CoNi2Sn6 (space group I4/mmm), -1.6% biaxial strain in the (001) plane by CHGNet 0.3.0 (machine-learned potential) => strain energy 2.101 meV atom⁻¹, direction-averaged in-plane stress σ_ip (positive for tension) -1.017 GPa
Cd3HgTe2Se2 (space group Pm) by Stillinger-Weber (force field) => mean atomic volume 30.7 A^3/atom
L12 Pd3Mn (space group No. 221) by LDA => net magnetic moment μ 1.11 Bohr magnetons per atom
rhombohedral Ge2SeTe (space group No. 166) by HSE06@PBE => theoretical electronic band gap 0.62 eV
Hf3ZrC4 (space group Pm-3m), on the lattice of Hf3TaC4 by MACE-MPA-0 (machine-learned potential) => B_0 326 GPa
monoclinic H2YGaO4 (space group No. 6), biaxially strained by -3% in the (001) plane by PET-MAD-S 1.6 (machine-learned potential) => strain energy 11.60 meV atom⁻¹, direction-averaged in-plane stress σ_ip (positive for tension) -6.749 GPa
monoclinic Sb4Se3SI4 (space group No. 6), uniaxially strained by -1% along [100] by r2SCAN (remark: doubtful: it includes the strain energy of another functional's geometry) => strain energy 2.559 meV atom⁻¹
rhombohedral PbSc2SnO6 (space group No. 155) by PBEsol => m_e* 1.63 mₑ
MgHgS2 (space group R3m) by PBEsol (remark: without LO-TO splitting) => highest Γ-point phonon frequency 328 cm⁻¹
orthorhombic HfTiN2 (space group No. 59), biaxially strained by -3% in the (001) plane by PBE (remark: without LO-TO splitting) => highest Γ-point phonon frequency 618 cm⁻¹
rhombohedral CuAl3 (space group No. 166), biaxially strained by +0.5% in the (11-20) plane by PBE (remark: doubtful) => mean carrier speed at the Fermi energy 10.23 10⁵ m/s, direction-averaged in-plane stress σ_ip (positive for tension) 0.539 GPa
trigonal InGa3P3As (space group No. 156) by GFN1-xTB (tight binding) => c44 28.19 GPa, Poisson's ratio (Voigt–Reuss–Hill average) 0.285, empirical-model Hv 5.238 GPa, polycrystalline longitudinal elastic wave velocity v_l 5.138 km/s, transverse wave speed c_T in a polycrystalline solid 2.817 km/s, θ_D from elastic constants 327.1 K
Ti5SnP6 (space group C2/m) by SevenNet-0 (machine-learned potential) => B_0 100 GPa
L12 PdCu3 (space group No. 221) by PBE => E_f -0.10 eV/atom
monoclinic LaY5O9 (space group No. 8), biaxially strained by +0.8% in the (001) plane by LDA => theoretical direct band gap 3.838 eV
cubic LaSnAlTiO6 (space group No. 216) by TPSS => m_e* 1.42 mₑ